{"formula": "Sr5(BO3)3F", "sg": "Pnma", "xc": "DFT (r2SCAN)", "band gap pressure coefficient [meV/GPa]": 92.1, "theoretical volumetric deformation potential of the energy gap [eV]": -6.45, "theoretical slope of the minimum direct gap vs. ln(V/V_0) [eV]": -6.50, "bulk modulus (K) [GPa]": 70.0}
{"formula": "EuSc2Te4", "sg": "P2/m", "xc": "hybrid DFT (HSE06)", "theoretical E_g^dir [eV]": 0.51}
{"formula": "NaBeN", "sg": "Cmce", "xc": "DFT (r2SCAN)", "electron effective mass m_e* along the a direction [m_e]": 0.24, "electron effective mass along b [m_e]": 0.49, "electron effective mass along the c axis [m_e]": 0.50}
{"formula": "Mg2Pd5InSi2", "sg": "P4/mbm", "xc": "DFT (r2SCAN)", "cell volume per atom [Å3/atom]": 16}
{"formula": "Pr5Bi3", "sg": "P63/mcm", "xc": "r²SCAN+rVV10", "N_5d(E_F) of Pr in states/(eV·Pr atom)": 1.20, "N_6s(E_F) of Bi in states/(eV·Bi atom)": 0.006, "N_6p(E_F) of Bi in states/(eV·Bi atom)": 0.085}
{"formula": "calcite-type ScBO3", "xc": "DFT (r2SCAN)", "energy spacing of the two uppermost valence bands [eV]": 0.00}
{"formula": "KEu(CO3)2", "sg": "C2/c", "xc": "DFT (r2SCAN)", "conduction-band effective mass [m_e]": 13.00}
{"formula": "La8AsSe3S4", "sg": "R-3m", "xc": "r²SCAN+rVV10", "maximum ρλ over the transport axes [×10⁻¹⁶ Ω m²]": 28.8}
{"formula": "RbLi2MnCl6", "sg": "P1", "xc": "r²SCAN+U+rVV10", "m*_DOS (electrons) [m_e]": 5.4, "effective density of states in the conduction band at 300 K [cm^-3]": 3.1e+20, "ΔE from CBM to opposite-spin CBM [eV]": 2.61, "effective hole mass [m_e]": 2.6, "hole density-of-states effective mass [m_e]": 1.8, "effective density of states for holes at T = 300 K [cm^-3]": 6e+19}
{"formula": "Cu5Sn", "sg": "C2/m", "xc": "DFT (r2SCAN)", "average atomic basin volume of copper from Bader analysis [Å^3]": 12.3, "average atomic basin volume of tin from Bader analysis [Å^3]": 17.3}
{"formula": "Ca2Ni3Ge2", "sg": "Pmma", "xc": "DFT (r2SCAN)", "real permittivity ε′ at 633 nm": -4.0, "ε_2 at 633 nm": 14}
{"formula": "YCu2In5", "sg": "Immm", "xc": "DFT (r2SCAN)", "remark": "metallic, and in good metals electrons carry most of the heat", "K/μ": 2.56, "v_l [km/s]": 3.82, "transverse sound velocity [km/s]": 1.93, "Debye sound velocity v_D [km/s]": 2.17, "Debye temperature [K]": 232, "minimum phonon thermal conductivity [W/(m·K)]": 0.55}
{"formula": "ZnPd2AuO6", "sg": "Cmmm", "xc": "DFT (r2SCAN)", "number of electrons in occupied 3d states per Zn atom": 10, "occupied Zn 3d band center relative to the Fermi level [eV]": -5.94, "number of electrons in occupied 4d states per Pd atom": 8.0, "occupied Pd 4d band center relative to the Fermi level [eV]": -4.39, "number of electrons in occupied 5d states per Au atom": 8.7, "occupied Au 5d band center relative to the Fermi level [eV]": -5.72}
{"formula": "Cu5Sn2S7", "sg": "C2", "xc": "DFT (r2SCAN)", "Im ε_inter at ħω = 3 eV": 2.8, "Im ε_inter at ħω = 5 eV": 6.6}
{"formula": "Na5NpS5", "sg": "C2/m", "xc": "DFT (r2SCAN)", "cell volume per atom [Å3/atom]": 24}
{"formula": "ScTaCoRu", "sg": "F-43m", "xc": "DFT (r2SCAN)", "number of electrons in occupied 4d states per Ru atom": 7.4, "occupied Ru 4d band center relative to the Fermi level [eV]": -2.96}